r2SCAN predicts that a Zn atom (bonded to 3 O; 3.62 Å from the defect) at an O vacancy holding one H (charge +1; as H on metal; the missing O was bonded to 3 In and 1 Zn; nearest metals Zn at 1.9 Å, In at 2.1 Å, In at 2.5 Å, In at 2.6 Å and Zn at 3.5 Å) in amorphous In-Ga-Zn oxide (In:Ga:Zn = 2:1:1) (remark: not checked against measurements; a learned potential made the glass; without the cell's charged background, about 0.2 eV higher per unit of positive charge; with the core hole its sign may differ) has an initial-state Zn 1s binding-energy shift (relative to its element's mean in the defect-free film) of 0.44 eV and an initial-state Zn 1s binding-energy shift (relative to the same atom without the defect) of 0.01 eV.
r2SCAN+rVV10 predicts that initially bare Ru(0001), after adsorbing 4.0 H per nm² (0.76 nm² cell) has a mean Bader charge (added H bonded to 3 Ru, in an fcc hollow) of -0.29 e and a mean H-Ru bond length (added H bonded to 3 Ru, in an fcc hollow) of 1.895 Å.